formula & space group & system & theory & surface energy [J/m²] \\
\hline
ordered CuGaTe1.5Se0.5 & C2 & (101) slab & r²SCAN & 0.4 \\